First-principles data

compound; symmetry; functional; result
Tl2PaI4Br2; C2/m; r2SCAN+rVV10; "sizes of spin moments (with spin-orbit coupling, Pa) 0.89 μB; net spin moment (with spin-orbit coupling) 0.94 μB per formula unit"
TiMnPt6; P6_3/mmc; r²SCAN; sizes of spin moments (with spin-orbit coupling, Mn) 4.15 μB
SrCa2PuO6; R3; r²SCAN; "sizes of spin moments (with spin-orbit coupling, Pu) 1.88 μB; net spin moment (with spin-orbit coupling) 1.88 μB per formula unit"
K4U3TiS8; R-3m; r2SCAN+rVV10; "sizes of spin moments (with spin-orbit coupling, U) 2.23 μB; sizes of spin moments (with spin-orbit coupling, Ti) 1.34 μB"
MnPd14Bi; P4/mmm; r²SCAN; "sizes of spin moments (with spin-orbit coupling, Mn) 4.26 μB; net spin moment (with spin-orbit coupling) 5.93 μB per formula unit"
ZrMnRhIr; F-43m; r²SCAN; "sizes of spin moments (with spin-orbit coupling, Mn) 4.10 μB; sizes of spin moments (with spin-orbit coupling, Rh) 0.54 μB; sizes of spin moments (with spin-orbit coupling, Ir) 0.38 μB; net spin moment (with spin-orbit coupling) 5.01 μB per formula unit"
CuMgPtO4; Imma; r2SCAN+U; sizes of spin moments (with spin-orbit coupling, Cu) 0.69 μB
LaMn2Ir3; P6/mmm; r²SCAN; "sizes of spin moments (with spin-orbit coupling, Mn) 3.47 μB; net spin moment (with spin-orbit coupling) 6.92 μB per formula unit"
In3UBr2Cl6; C2/m; r2SCAN+U; sizes of spin moments (with spin-orbit coupling, U) 2.54 μB
Fe2SnSb2; C2/c; r²SCAN; sizes of spin moments (with spin-orbit coupling, Fe) 2.49 μB
CaPa2F11; Ibam; r²SCAN; "sizes of spin moments (with spin-orbit coupling, Pa) 0.33 μB; net spin moment (with spin-orbit coupling) 0.84 μB per formula unit"
GdBi3Cr4O12; Pm; r2SCAN+U; "sizes of spin moments (with spin-orbit coupling, Gd) 6.84 μB; sizes of spin moments (with spin-orbit coupling, Cr) 2.39 μB; net spin moment (with spin-orbit coupling) 6.97 μB per formula unit"